| formula | space group | system | theory | remark | result |
|---|---|---|---|---|---|
| TaNbSe5 | P1 | - | MACE-MPA-0+D3(BJ) (machine-learned potential) | without LO-TO splitting | highest phonon wavenumber at q = 0 (without LO–TO splitting) 268 cm⁻¹ |
| YVCoAu | Amm2 | under 5 GPa | GGA-PBE | - | largest V–ligand distance in the first coordination shell 2.270 Å; volume change -5.687 % |